Simulation summary

Calculations on CoNi2PdN in P4/mmm, No. 123 with r²SCAN yield a logarithmic derivative of the magnetic moment with respect to volume of 0.92 and a bulk modulus (K) of 215 GPa.
Calculations on Gd2(C2O4)(HPO3)2·4H2O in P-1, No. 2 with r2SCAN shifted to the HSE06 gap yield an optical absorption edge at 1 μm⁻¹ (direct transitions only) of 5.67 eV, a calculated absorption onset relative to the band gap of 0.05 eV, an optical absorption edge at 10 μm⁻¹ (direct transitions only) of 6.42 eV, a direct absorption coefficient at 589 nm of 0.00 per μm and a limiting efficiency of a 0.5-micrometre-thick solar cell based on the direct absorption spectrum of 0.0 %.
With r2SCAN+rVV10 shifted to the HSE06 gap, we obtain for K4Re2OCl10 in I4/mmm, No. 139 a calculated absorption onset relative to the band gap of 0.57 eV, an optical absorption edge at 10 μm⁻¹ (direct transitions only) of 3.24 eV, a direct absorption coefficient at 589 nm of 0.00 per μm and a limiting efficiency of a 0.5-micrometre-thick solar cell based on the direct absorption spectrum of 2.6 %.
Calculations on Ti5Cu in P-62m, No. 189 with r²SCAN yield a spectral width of the hyperbolic regime of 0.00 eV and a mean interband ε″ (800–2500 nm) of 50.
Calculations on CaPd2Au in R-3m, No. 166 with r²SCAN yield an average QTAIM atomic volume of Ca of 13.8 Å^3, an average QTAIM atomic volume of Pd of 20.2 Å^3 and an average QTAIM atomic volume of Au of 22.1 Å^3.
With r²SCAN, we obtain for Rh5Zn6 in Immm, No. 71 a Rh-4d N(EF) per eV per Rh atom of 0.80 and a Zn-3d N(EF) per eV per Zn atom of 0.020.
With r²SCAN, we obtain for Sc3Ni4Ga2 in C2/m, No. 12 a mean interband ε″ (800–2500 nm) of 37.
Calculations on MnCr2TaO8 in Cmmm, No. 65 with r2SCAN+U yield a Mn 3d orbital occupancy per atom of 4.8, an occupied Mn 3d band center relative to the valence band maximum of -4.77 eV, a Cr 3d orbital occupancy per atom of 4.0, an occupied Cr 3d band center relative to the valence band maximum of -2.82 eV, a Ta 5d orbital occupancy per atom of 2.3 and an occupied Ta 5d band center relative to the valence band maximum of -4.97 eV.
Calculations on KEuPSe4 in P21/m, No. 11 with r2SCAN+rVV10 yield a K0 of 21 GPa.
With r²SCAN, we obtain for KTlCdF4 in I4mm, No. 107 an average K Bader charge of 0.90 e, an average Tl Bader charge of 0.86 e, an average Cd Bader charge of 1.48 e and an average F Bader charge of -0.81 e.
Calculations on Nb2Cr4Zn3C3 in C2/c, No. 15 with r²SCAN yield an average Nb Bader charge of 1.38 e, an average Cr Bader charge of 0.89 e, an average Zn Bader charge of -0.45 e and an average C Bader charge of -1.66 e.
Calculations on Th6Cd7 in Pbam, No. 55 with r²SCAN yield a DOS at EF of 0.71 per eV per atom.